Calculated properties

| crystal | symmetry | case | theory | remark | result |
|---|---|---|---|---|---|
| TiNbSi4 | F222 | - | PBEsol | - | lattice constant a 4.778 Å; lattice constant b 8.246 Å; lattice constant c 8.584 Å |
| Ti<sub>2</sub>CN(100) | Pmmn | 9.0 Å thick | LDA | - | density of states within about 0.2 eV of the Fermi level 0.435 states/eV per atom |
| PbSnSi<sub>4</sub>Ge<sub>6</sub> | P1 | - | GFN1-xTB (tight binding) | - | bulk modulus 70 GPa |
| Ta<sub>2</sub>CAl(11-20) | R-3m | 4.6 Å thick | PBE | - | density of states within about 0.2 eV of the Fermi level 0.613 states/eV per atom |
| Zn<sub>2</sub>SSe(010) | Pmc2<sub>1</sub> | 6.8 Å thick | HSE06@PBE | - | computed smallest direct gap 2.806 eV |
| half-Heusler TiCoSb | F-43m | (110) surface, 10.4 Å film | r²SCAN | - | ionization potential 4.40 eV |
| rock-salt TaC(001) | - | 11.1 Å thick | PBEsol | - | mean distance to the nearest neighbour 2.173 Å; distance between the film's outermost nuclei 9.041 Å; shortest distance between two atoms 2.097 Å |
| Ni<sub>3</sub>Co<sub>2</sub> | Immm | - | PET-OMat-S (machine-learned potential) | - | bulk modulus 186 GPa |
| AlGaInN<sub>3</sub>(11-20) | P3m1 | 8.1 Å thick | PET-OMAD-S+D3(BJ) (machine-learned potential) | - | surface energy 2.00 J/m² |
| ScBS<sub>3</sub> | I-4m2 | - | PBEsol | - | volume 16.9 Å³ per atom |
| NbWTe₂S₂ | - | two-dimensional (2D) nanosheet | PET-OMAD-S (machine-learned potential) | - | energy of mixing from NbWS4 and NbWTe4 as such sheets -14.13 meV/atom |
| WMo<sub>3</sub>S<sub>5</sub>Se<sub>3</sub> | P3m1 | V<sub>Se</sub>[0] (site 2 of 3), 36-atom simulation cell, with respect to the elemental phases | PBE+D3(BJ) | - | formation energy 2.77 eV |
| ZnCd<sub>3</sub>SeTe<sub>3</sub> | R3m | - | HSE06 | - | computed widest gap near the Fermi level 1.230 eV; computed gap between filled and empty levels 1.230 eV |
| BiTlCl<sub>4</sub>(010) | Cmmm | 10.1 Å thick | LDA | - | electron affinity 4.83 eV |
| beta-SiC | - | As<sub>C</sub>, 1 of 27 replaced | TASK | doubtful | net spin moment of the cell 0.333 μB; largest spin moment on one atom 0.005 μB |
| tetragonal WO<sub>3</sub> | P4/nmm | V<sub>W</sub>[0], tungsten-rich, 32 atoms/cell | PBEsol | doubtful: it includes the strain energy of another functional's geometry | formation energy 17.33 eV |